{"compound": "tetragonal rutile tin dioxide", "system": "(110) surface plane, 16.8 Å thick film", "method": "DFT (LDA)", "theoretical minimum direct band gap [eV]": 0.752, "measured": "SnO2 (P42/mnm): band gap 3.6 eV (n-type)"}
{"compound": "ScInN2", "space_group": "R-3m", "system": "(11-20) surface, 6.5 Å film", "method": "DFT-PBE", "remark": "doubtful: the gap is so narrow that the bands may be crossed or inverted", "theoretical minimum direct band gap [eV]": 0.088}